| Crystal | Method | Result |
|---|---|---|
| Al(C2H5)Cl2 adsorbed on the Al-terminated Al3Ti(110) surface | rev-vdW-DF2 | shortest adsorbate-to-substrate Al–Ti bond distance 2.81 Å; shortest Al_ads–Al_surf distance 2.97 Å; shortest adsorbate-to-substrate Cl–Al bond distance 2.33 Å; d_Al–C of the adsorbed species 1.99 Å; C-C bond length of the adsorbed species 1.53 Å; longest Al–Cl bond in the adsorbed species 2.44 Å |
| adsorbed AlClI on the Al-terminated γ-TiAl(110) surface | rev-vdW-DF2 | shortest adsorbate-to-substrate Al–Ti bond distance 2.57 Å; shortest Al_ads–Al_surf distance 2.81 Å; shortest adsorbate-to-substrate Cl–Al bond distance 2.57 Å; shortest adsorbate-to-substrate I–Al bond distance 3.06 Å; d_Al–Cl of the adsorbed species 2.27 Å; d_Al–I of the adsorbed species 2.63 Å |